{"formula": "niobium vanadium selenide NbV3Se8", "sg": "Imm2, No. 44", "xc": "HSE12s", "largest atomic spin magnetic moment [Bohr magnetons]": 1.862}
{"formula": "ordered Hf0.5Zr0.5S1.75Se0.25", "sg": "P3m1, No. 156", "case": "P(S) (site 1 of 7), 1 out of 28", "xc": "r2SCAN+D3(BJ)", "largest atomic spin magnetic moment [Bohr magnetons]": 0.324}
{"formula": "MnPt4Ni5", "sg": "P4/m", "case": "(110) surface, 8.4 Å film", "xc": "r²SCAN", "remark": "doubtful: the result may have an error that comes from the set-up or the analysis", "largest atomic spin magnetic moment [Bohr magnetons]": 3.877}
{"formula": "Cr2MnZnF8", "sg": "C2/m", "case": "(100) surface, 6.8 Å film", "xc": "HSE06", "remark": "not the ground state", "largest atomic spin magnetic moment [Bohr magnetons]": 4.333}
{"formula": "CuMn4GaSe8", "sg": "I-4m2", "xc": "HISS", "largest atomic spin magnetic moment [Bohr magnetons]": 4.232}
{"formula": "thortveitite-type Mn2P2O7", "sg": "C2/m", "xc": "r²SCAN", "remark": "not the ground state", "largest atomic spin magnetic moment [Bohr magnetons]": 4.408}
{"formula": "NaBa2RuO6", "sg": "Fm-3m", "case": "(110) surface, 5.8 Å film", "xc": "r2SCAN+rVV10", "largest atomic spin magnetic moment [Bohr magnetons]": 0.515}
{"formula": "manganese telluride MnTe", "sg": "I-4m2, No. 119", "expt.": "MnTe (NiAs type, P63/mmc): ordered moment 5 μB (for Mn)", "xc": "r²SCAN", "largest atomic spin magnetic moment [Bohr magnetons]": 4.348}
{"formula": "YMn3Al2Ga2O12", "sg": "C2/m, No. 12", "xc": "mTASK", "remark": "not the ground state", "largest atomic spin magnetic moment [Bohr magnetons]": 3.966}
{"formula": "ordered Hf0.5ZrTi0.5MoO6", "sg": "P1, No. 1", "xc": "HSE06", "largest atomic spin magnetic moment [Bohr magnetons]": 1.699}
{"formula": "lithium magnesium bromide Li2MgBr4", "sg": "Cmmm, No. 65", "case": "Bi(Mg), 1 out of 8", "xc": "HSE06", "remark": "doubtful: differences from other cells or methods may come from unequal k-meshes, smearings or other settings", "largest atomic spin magnetic moment [Bohr magnetons]": 0.426}
{"formula": "CoFCl", "sg": "P21/m, No. 11", "case": "2D slab, 1-layer", "xc": "LDA", "largest atomic spin magnetic moment [Bohr magnetons]": 2.499}